rearranged model of amorphous InGaZnO4 with OH termination in which bromine replaces 0.9 OH groups per square nanometer, surface unit cell of 1.16 nm² | r2SCAN+rVV10 (remark: from a provisional projection; one patch of a glass that a learned potential made) | mean ICOHP for Br-In pairs where the added Br binds to 1 In -5.07 eV | mean Br-In bond order (ICOBI) for added Br bonded to 1 In 0.74